DFT results

According to PBEsol+D3(BJ), a free-standing 2D crystal of trigonal Li$_{2}$TeCl$_{6}$ in P$\bar{3}$1m (2 layers) has an IP of 7.17 eV.
According to DFT-LDA, a Te$_{\mathrm{Se}}$ center in rock-salt yttrium monoselenide (1 in 27) has an average DOS within approximately ±0.4 eV of the Fermi level of 0.469 states/eV per atom.
At the PET-MAD-S 1.6 (machine-learned potential) level, the (110) surface of Ti4WRu3 in P4/mmm (8.6 Å film) shows a surface formation energy of 2.84 J m-2.
At the HSE12 level, the (11-20) surface of KBiSTe in R3m (4.3 Å film) shows an IP of 5.07 eV.
According to GGA-PBEsol, orthorhombic Co$_{7}$Cu$_{2}$Ag in Amm2 has a computed band gap of 0.00 eV.
According to DFT-LDA, the (11$\bar{2}$0) surface of trigonal Ag$_{4}$CuIn$_{3}$ in P3m1 (6.1 Å film) has an average DOS within approximately ±0.2 eV of the Fermi level of 0.402 states/eV per atom.
According to HSE, a Sb$_{\mathrm{Ti}}$ center in α2-trititanium aluminide (1 in 18) has a computed gap between the highest occupied and lowest unoccupied levels of 0.000 eV.
At the r²SCAN level, monoclinic Cs$_{6}$K$_{4}$AgAuBi$_{4}$ in C2/m shows a cell volume per atom of 43.6 Å³/atom.
According to rVV10, a free-standing 2D crystal of monoclinic V$_{2}$CdCl$_{6}$ in C2/m (1 layer) (remark: not the ground state) has a cleavage energy E$_{cl}$ of 0.26 J m-2.
At the HSE level, rhombohedral Sr$_{2}$CuSi in R3m shows an average DOS within approximately ±0.4 eV of the Fermi level of 0.509 states/eV per atom.
At the DFT-LDA level, a Hg$_{\mathrm{Al}}$ center in orthorhombic ScAlN$_{2}$ in Pmc2$_{1}$ (1 in 8) (remark: doubtful: it includes the strain energy of another functional's geometry) shows a substitution energy of 5.50 eV.
According to HSE06+D3, a C$_{\mathrm{N}}$ center (site 3 of 3) in monoclinic CaB$_{2}$N$_{3}$H$_{13}$ in P2$_{1}$/c (1 in 12) has an a of 10.06 angstrom, a c-axis lattice parameter of 10.07 angstrom, an average distance from the dopant site to its 3 nearest neighbors of 1.081 angstrom and a relative variation of the volume per atom of 1.386 %.